Ag3Pt2Cu3 in C2/m; PET-OMat-S (machine-learned potential); transverse speed of sound in a polycrystal 1.831 km/s; elastic Debye temperature 248.4 K
RbMgBiCl6 in P312, neutral chlorine self-interstitial (Cl_i), 27-atom supercell; HSE06+SOC; calculated widest gap near the Fermi level 3.164 eV; net spin moment of the cell 0.999 μB; largest spin moment on one atom 0.476 μB; largest orbital moment on one atom, in size 0.432 μB
Ba3Zn4Ge2 in C2/m, (010) surface, 6.6 Å film; r²SCAN; surface energy 0.75 J/m²
InNiGe in F-43m; PBEsol+DMFT; largest lasting moment of a d shell in the paramagnet 0.037 μB; largest instantaneous moment of a d shell 0.957 μB; mass enhancement of the quasiparticles 1.103
nickel digermanide in Fm-3m; GAM; density of states within about 0.2 eV of the Fermi level 0.354 states/eV per atom; mean Fermi velocity 8.417 10⁵ m/s
GeSb4Se4 in P-3m1, Si substituting for Ge, 1 in 4; optB88-vdW; calculated gap between filled and empty levels 0.000 eV
TiTaB3 in Cmcm; HSE; density of states within about 0.2 eV of the Fermi level 0.128 states/eV per atom
SrCaZnN2 in I4mm; GGA-PBEsol; bulk modulus 78 GPa
Hf2TaNbCr2N6 in C2; r²SCAN; density of states within about 0.4 eV of the Fermi level 0.377 states/eV per atom; spin polarisation near the Fermi level 26.32 %; largest spin moment on one atom 2.852 μB
Co4Pd3Ni3 in Cm, copper atom occupying a nickel lattice site (Cu_Ni) (next to 5 Co, 4 Ni and 3 Pd), 1 out of 9; GGA-PBEsol; substitution energy 0.13 eV
Yb5Au3 in I4/mcm, neutral Au-on-Yb antisite (4-fold site), 32-atom cell; r²SCAN; mean outward shift of the defect site's first shell of neighbours 0.028 Å; largest shift of a host atom 0.276 Å
RbMnVCl6 in P312; r²SCAN; formation energy -1.77 eV per atom
Ni5As in C2/m, (110) face, d_slab = 12.2 Å; r2SCAN+rVV10; surface energy 2.04 J/m²
ZnTe in P6422, Au substituting for Zn, 1 in 12; HSE (remark: doubtful: it includes the strain energy of another functional's geometry); substitution energy 1.44 eV
c-trizirconium tetranitride in I-43d; HSE; calculated widest gap near the Fermi level 1.578 eV; calculated gap between filled and empty levels 1.578 eV [lab value: band gap 1.6 eV (cubic (c-Zr3N4))]
RbMo3S3 in P63/m, manganese atom occupying a molybdenum lattice site (Mn_Mo), dopant: Mn, 16.7%; PBEsol+DMFT; largest lasting moment of a d shell in the paramagnet 1.457 μB; largest instantaneous moment of a d shell 2.360 μB